## SnS-type PbGeSSe monolayer in which Ge and S sit on the upper side and Pb and Se on the lower side, relaxed from a polar start
r2SCAN results
remark: not checked against measurements
effective charge of a metal atom over its polar displacement: 4.0 e

## magnesium zinc selenide (MgZnSe₂) (space group P-4m2, No. 115), Ni-on-Mg substitution, an ordered alloy
HSE06 results
remark: less sure for a partly filled d or f shell; a charge may not be stable; the host's gap may be too narrow; this method missed its lab check
transition level above valence band (+1/0): 0.02 eV
transition level below conduction band (+1/0): 2.93 eV

## 4H-SiC, Ni-on-Si substitution, 4H polytype, hexagonal (h) Si site, charge -2, 2 unpaired electrons
HSE06 results
remark: from a small supercell, whose images affect the defect strongly
on-site force constant of Ni (softest direction): 12.6 eV/Å²
on-site force constant of Ni (intermediate direction): 14.2 eV/Å²
on-site force constant of Ni (stiffest direction): 14.2 eV/Å²

## hydroxylated (1-102) surface of α-Al₂O₃ with OH coverages of 4.1 nm⁻² (terminal) and 4.1 nm⁻² (bridging), surface Al atom (bonded to 5 O, and to O of the adsorbate; 1.7 Å below the adsorbate-free surface's top heavy atom) beside intact adsorbed MeOH, coverage 0.82 per nm²
HSE06 ΔSCF on r²SCAN+rVV10 geometries results
core-level Al 2p3/2 binding-energy shift (relative to the substrate's own line): 0.26 eV

## intermetallic Al₃Ti (space group I4/mmm, No. 139), Cl randomly substituted for Al, D022 structure, 6.2 per 100 lattice sites, or 8% of the Al sites
PBEsol results
density: 3.44 g/cm³
volume change from the perfect crystal with as many sites (uncertain by 0.5 points or more): 1.6 %

## otherwise unpassivated Ge(001)-(2×1), reaction SiH2Cl* → SiH2* + Cl* (decomposition of an adsorbed fragment; the group's Cl moves to a surface Ge atom that is bonded to its site, and its Si atom bonds to a surface Ge atom that is bonded to its site) at neighbouring atoms of two dimers in one row (Ge-SiH2Cl and Ge-Cl), 2.56 nm² cell
transition-state theory on r²SCAN+rVV10 results
remark: this method missed its lab check on barriers; the reference surface relaxed to a lower form
log10 of the rate constant of crossing the barrier in s⁻¹ (300 °C): 5.7
log10 of the rate constant of crossing the barrier in s⁻¹ (400 °C): 6.7
log10 of the rate constant of crossing the barrier in s⁻¹ (500 °C): 7.4

## CuAu-ordered GaAlAs2 (space group P-4m2), Co on Ga's site, an ordered alloy
r²SCAN with HSE06 band edges results
remark: less sure for a partly filled d or f shell; this method missed its lab check
transition level above valence band (0/-1): 0.22 eV
transition level below conduction band (0/-1): 1.63 eV

## amorphous InGaZnO_x (In/Ga/Zn molar ratio 3/2/1), O atom (neighbours Ga at 1.88 Å (which has 4 O), Zn at 2.01 Å (4 O), In at 2.38 Å (6 O), In at 2.51 Å (6 O); 3.45 Å from the defect) at an O vacancy holding one H (charge 0; as H on metal; the missing O was bonded to 4 In; nearest metals In at 2.1 Å, In at 2.1 Å, In at 2.1 Å, In at 2.6 Å and In at 2.9 Å)
LAK on r²SCAN geometries results
remark: not checked against measurements; a learned potential made the glass; it may ionize in a larger cell; this form is never the stable one in HSE06
isotropic ¹⁷O hyperfine coupling: -91.0 MHz
principal ¹⁷O hyperfine value (smallest in size): -75.0 MHz
principal ¹⁷O hyperfine value (middle in size): -76.0 MHz
principal ¹⁷O hyperfine value (largest in size): -123 MHz